{"formula": "Al0.25Ga0.75N/GaN(0001) with the Al0.25Ga0.75N coherently strained to the substrate", "case": "Al atom (bonded to 3 N at 1.88 to 1.89 Å; 1.9 Å from the defect's centre; 1.0 Å into the Al0.25Ga0.75N from the interface at the N face (000-1) of GaN) at an N vacancy (charge 0; spin moment 1 μB; 0.9 Å into the GaN from the interface at the N face (000-1) of GaN) in a stack", "xc": "PBEsol ΔSCF on HSE06 geometries", "remark": "atoms' shifts narrowly missed their lab check; one small model of the interface; the alloy is an ordered stand-in; includes a move of the unpaired electrons, which photoemission may not show; the frozen core made Al's shifts 12% off in test molecules", "final-state (screening) part of the Al 2p shift (relative to the same atom without the defect) [eV]": -0.63}